## orthorhombic Cs2P2SO5 (space group Imm2, No. 44)
DFT-r2SCAN results
highest Γ-point phonon frequency of the simulation cell: 1255 1/cm

## L12 CrPd3 (space group Pm-3m), -1.5% uniaxial strain along [001]
PET-OMat-S (machine-learned potential) results
highest Γ-point phonon frequency of the simulation cell: 247.5 1/cm
strain energy: 1.255 meV/atom
applied uniaxial stress (σ > 0 for tension): -1.752 GPa

## monoclinic Ba2CaSnS4 (space group P2/m, No. 10)
DFT-PBEsol results
highest Γ-point phonon frequency of the simulation cell: 234.4 1/cm

## RuAl3 (space group P42/mnm)
PET-OMAD-S (machine-learned potential) results
highest Γ-point phonon frequency of the simulation cell: 434.3 1/cm

## monoclinic Pb2SnSTe2 (space group Cm, No. 8)
DFT-r2SCAN results
remark: doubtful: the cells may differ in a second way, such as a distortion that only some of them made, so their differences needn't come from the stated change
highest Γ-point phonon frequency of the simulation cell: 185.8 1/cm

## orthorhombic Y2Au2Te (space group Amm2, No. 38)
MACE-MPA-0 (machine-learned potential) results
highest Γ-point phonon frequency of the simulation cell: 170.2 1/cm

## Zn2OS (space group I-42d)
vdW-DF2 results
highest Γ-point phonon frequency of the simulation cell: 406.9 1/cm

## Na4AgF4Br (space group Cm)
DFT-PBEsol results
highest Γ-point phonon frequency of the simulation cell: 348.4 1/cm

## cubic Sr4Br7Cl (space group P-43m, No. 215)
DFT-PBEsol results
highest Γ-point phonon frequency of the simulation cell: 144.0 1/cm
mixing energy relative to SrCl2 and SrBr2 in the Fm-3m structure: 6.098 meV/atom

## zincblende magnesium sulphide
DFT-r2SCAN results
highest Γ-point phonon frequency of the simulation cell: 349.8 1/cm

## monoclinic indium tribromide (space group C2/m, No. 12)
SevenNet-l3i5+D3(BJ) (machine-learned potential) results
highest Γ-point phonon frequency of the simulation cell: 188.9 1/cm

## monoclinic Sr2YAgSe4 (space group P2/m, No. 10)
DFT-HSE06 results
highest Γ-point phonon frequency of the simulation cell: 194.4 1/cm